First-principles data

Q: What does r²SCAN give for La₂Fe₁₂P₇ (Pm)?
A: The occupation n_5d per La atom is 2.6, the lanthanum 5d band centre (filled states only, Fermi level at zero) is -3.58 eV, the occupation n_4f per La atom is 0.3, the lanthanum 4f band centre (filled states only, Fermi level at zero) is -2.26 eV, the occupation n_3d per Fe atom is 6.8 and the iron 3d band centre (filled states only, Fermi level at zero) is -2.90 eV.

Q: What does r²SCAN give for SrTi2Ir2 (I4/mmm)?
A: The density of states at the Fermi level with spin-orbit coupling is 0.77 per eV per atom.